| crystal | symmetry | system | functional | remark | result |
|---|---|---|---|---|---|
| L12 Cu3Au | Pm-3m | r2SCAN structure | LAK + Boltzmann transport with a constant relaxation time | the same calculation in r2SCAN missed its lab check on Hall coefficients for a constant mean free path; the mean Hall coefficient's sign depends on the scattering that is assumed | low-field Hall coefficient R$_{0}$ at T = 295 K 0.069 ×10⁻¹⁰ m³/C |
| strontium aluminum silicide SrAl$_{2}$Si$_{2}$ | P$\bar{3}$m1 | at the r2SCAN equilibrium geometry | PBEsol + Boltzmann transport with a constant mean free path | the same calculation in r2SCAN missed its lab check; the mean Hall coefficient's sign depends on the scattering that is assumed; so anisotropic that a polycrystal's value can lie far from the mean | ordinary Hall effect (OHE) coefficient in a weak a-axis magnetic field at 295 K (negative for electrons) -3.35 ×10⁻¹⁰ m³/C; low-field ordinary R$_{H}$ (295 K, H ∥ c) -11.3 ×10⁻¹⁰ m³/C; ordinary Hall coefficient R$_{0}$ in the weak-field limit at 295 K, averaged over directions (negative for electron-like carriers) -6.00 ×10⁻¹⁰ m³/C |
| ZrRuSi | P-62m | r2SCAN structure | LAK + Boltzmann transport with a constant relaxation time | the same calculation in r2SCAN missed its lab check on Hall coefficients for a constant mean free path; so anisotropic that a polycrystal's value can lie far from the mean | ordinary Hall effect (OHE) coefficient in a weak a-axis magnetic field at 295 K (negative for electrons) -0.929 ×10⁻¹⁰ m³/C; low-field ordinary R$_{H}$ (295 K, H ∥ c) -7.89 ×10⁻¹⁰ m³/C; ordinary Hall coefficient R$_{0}$ in the weak-field limit at 295 K, averaged over directions (negative for electron-like carriers) -3.25 ×10⁻¹⁰ m³/C |
| intermetallic SrAuIn | Pnma | geometry optimized at the r²SCAN level, axis convention b < a < c | HSE06 + Boltzmann transport with a constant relaxation time | the same calculation in r2SCAN missed its lab check on Hall coefficients for a constant mean free path; the mean Hall coefficient's sign depends on the scattering that is assumed | ordinary Hall effect (OHE) coefficient in a weak a-axis magnetic field at 295 K (negative for electrons) 6.92 ×10⁻¹⁰ m³/C; weak-field ordinary Hall coefficient at 295 K with the magnetic field along the b axis -3.55 ×10⁻¹⁰ m³/C; low-field ordinary R$_{H}$ (295 K, H ∥ c) 3.25 ×10⁻¹⁰ m³/C; ordinary Hall coefficient R$_{0}$ in the weak-field limit at 295 K, averaged over directions (negative for electron-like carriers) 2.21 ×10⁻¹⁰ m³/C |
| intermetallic ZrNiBi | F$\bar{4}$3m | - | RPBE + Boltzmann transport with electron-phonon scattering | the same calculation in r2SCAN missed its lab check on Hall coefficients for a constant mean free path | low-field Hall coefficient R$_{0}$ at T = 295 K -1.48 ×10⁻¹⁰ m³/C; phonon-limited Hall mobility μ$_{H}$ at 295 K 2.3 cm²/(V s) |
| intermetallic Mg$_{3}$Ir | P6$_{3}$cm | at the r2SCAN equilibrium geometry | HSE06 + Boltzmann transport with a constant relaxation time | the same calculation in r2SCAN missed its lab check on Hall coefficients for a constant mean free path; the mean Hall coefficient's sign depends on the scattering that is assumed | ordinary Hall effect (OHE) coefficient in a weak a-axis magnetic field at 295 K (negative for electrons) 0.186 ×10⁻¹⁰ m³/C; low-field ordinary R$_{H}$ (295 K, H ∥ c) 3.38 ×10⁻¹⁰ m³/C; ordinary Hall coefficient R$_{0}$ in the weak-field limit at 295 K, averaged over directions (negative for electron-like carriers) 1.25 ×10⁻¹⁰ m³/C |
| zirconium arsenide Zr$_{3}$As$_{2}$ | Pnma | structure optimized with r2SCAN, axes chosen so that a > c > b | LAK + Boltzmann transport with a constant mean free path | the same calculation in r2SCAN missed its lab check; a component's sign depends on the scattering that is assumed | ordinary Hall effect (OHE) coefficient in a weak a-axis magnetic field at 295 K (negative for electrons) 0.681 ×10⁻¹⁰ m³/C; weak-field ordinary Hall coefficient at 295 K with the magnetic field along the b axis -17.9 ×10⁻¹⁰ m³/C; low-field ordinary R$_{H}$ (295 K, H ∥ c) 8.14 ×10⁻¹⁰ m³/C; ordinary Hall coefficient R$_{0}$ in the weak-field limit at 295 K, averaged over directions (negative for electron-like carriers) -3.02 ×10⁻¹⁰ m³/C |
| strontium ruthenium arsenide SrRu$_{2}$As$_{2}$ | I4/mmm | at the r2SCAN equilibrium geometry | LAK + Boltzmann transport with a constant mean free path | the same calculation in r2SCAN missed its lab check; the mean Hall coefficient's sign depends on the scattering that is assumed | ordinary Hall effect (OHE) coefficient in a weak a-axis magnetic field at 295 K (negative for electrons) 4.79 ×10⁻¹⁰ m³/C; low-field ordinary R$_{H}$ (295 K, H ∥ c) -5.43 ×10⁻¹⁰ m³/C; ordinary Hall coefficient R$_{0}$ in the weak-field limit at 295 K, averaged over directions (negative for electron-like carriers) 1.38 ×10⁻¹⁰ m³/C |